ZB gallium monoarsenide, H–B complex (H_i–B_Ga), charge 0, spin 1/2, about C3v symmetry, nucleus: As with 1 H at 2.02 Å and 3 Ga at 2.42 to 2.43 Å, with the most spin by PBEsol on HSE06 geometries => quadrupole coupling constant e²qQ/h of ⁷⁵As 82.9 MHz, integrated spin magnetization in the atom's Voronoi volume 0.445 electrons